formula & space group & case & lab value & method & remark & net magnetic moment μ [μB/atom] \\
\hline
cesium potassium uranium bromide CsKUBr6 & F-43m & +1% biaxial strain in the (111) plane & - & PBEsol & - & 0.22 \\
chromium arsenide CrAs2 & Pnnm & spins 90° spiral & - & HSE06 & - & 0.00 \\
intermetallic NpNi2 & Fd-3m & - & saturation moment per atom 0.367 μB (Laves phase, polycrystal, 5 K, extrapolated to saturation) & SOGGA11 & doubtful: the cell isn't fully relaxed & 1.11 \\
NpSbTe & P4/nmm & - & - & HSE03 & - & 1.24 \\
KNp2Te6 & Immm & +1% biaxial strain in the (001) plane & - & r²SCAN+SOC & doubtful: the k-mesh, or the interpolation on it, may be too coarse & 0.68 \\
calcium chromium oxide Ca2Cr2O5 & P4/mmm & on the lattice of Ca2Ti2O5 & - & r2SCAN & - & 0.67 \\
C7H7Cl2CuN7 & P-1 & at 3 GPa & - & r2SCAN & - & 0.04 \\
intermetallic TaCo2 & Fd-3m & - & - & PBEsol & - & 0.18 \\